DFT results

clean wurtzite ZnO(10-10) surface, top Zn atom (originally bonded to 3 O), 1.34 nm² cell
functional: r2SCAN+rVV10
Bader charge of the Zn atom: 1.25 e
length of the Zn atom's shortest bond to the surface: 1.84 Å